Computed values

DD-RSH-CAM predicts that Ta_In in cubic ordered In0.25Al0.75As in P-43m, no. 215 (alloy with an ordered atomic arrangement) has a shortest Ta–As separation, defect charge +2 of 2.48 Å, an off-center displacement of Ta (charge state +2) of 0.03 Å, a shortest Ta–As separation, defect charge +1 of 2.51 Å, an off-center displacement of Ta (charge state +1) of 0.02 Å, a shortest Ta–As separation, defect charge 0 of 2.54 Å and an off-center displacement of Ta (charge state 0) of 0.01 Å.